{"formula": "Ba₂CoO₃", "sg": "Immm", "xc": "r²SCAN+rVV10, with HSE06's ε∞", "static ε_r": 21.8}
{"formula": "Nb4ZnSi", "sg": "P4/mcc", "case": "(211) surface", "xc": "r²SCAN", "surface energy γ [J m-2]": 2.41}
{"formula": "Ba₃Ag₃Zn", "sg": "C2/m", "xc": "r²SCAN", "density ρ [g/cc]": 5.72, "decomposition energy ΔE_d (compound minus competing phases) [meV atom⁻¹]": 15, "E_coh [eV per atom]": 2.57, "density of states at the Fermi energy [per eV per atom]": 0.64}
{"formula": "tetragonal YSi₂", "xc": "r²SCAN, for the best-conducting or the mean polarisation", "lowest plasmon resonance energy (max-conductivity or avg. polarization) [eV]": 15.80}
{"formula": "Ti₃AlN", "sg": "Pm3̄m", "xc": "PBEsol", "enthalpy of formation [eV per atom]": -1.03}
{"formula": "chalcopyrite CdGeP2", "sg": "I-42d", "xc": "r²SCAN+rVV10", "density ρ [g/cc]": 4.62, "decomposition energy ΔE_d (compound minus competing phases) [meV atom⁻¹]": -24, "E_coh [eV per atom]": 3.28, "lab value": "density 4.48 g/cm³ (chalcopyrite)"}
{"formula": "SnNb2O6", "sg": "C2/c", "xc": "DD-r²SCANH with spin-orbit coupling", "DD-r2SCANH minimum direct gap minus fundamental gap [eV]": 0.12}
{"formula": "Mg₂ZnO₃", "sg": "P3̄m1", "xc": "r²SCAN", "density ρ [g/cc]": 4.77, "decomposition energy ΔE_d (compound minus competing phases) [meV atom⁻¹]": 33, "E_coh [eV per atom]": 4.73}